Calculated properties

low-density amorphous InGaZnO4 (4.75 g/cm³), O atom (bonded to 2 Ga and 1 Zn; 2.70 Å from the defect) at interstitial H (charge -1; as H on metal; nearest metals In at 1.7 Å, Zn at 2.8 Å, Ga at 3.6 Å and Ga at 3.8 Å)
functional: LAK on r2SCAN geometries
remark: such values missed their lab check; a learned potential made the glass; usually not the lowest form at this charge
quadrupole coupling C_Q of ¹⁷O: 5.49 MHz

amorphous SiO2 with 4.1 OH per nm², band of the Si-O stretch of OH bonded to Si (mixed with the motion of the slab's own bonds; the higher in wavenumber of 2 such; one mode per cell) at the reacting site before the step O-H* + SiHCl3 → O-SiHCl2* + HCl, 1.5 nm² cell
functional: r2SCAN+rVV10
remark: one small patch, and a learned potential made the glass
mean length of the stretching bonds: 1.620 Å
Cartesian force constant between the bond's two atoms (along the bond): 28.6 eV/Å²
share of the named motion in the band: 66 %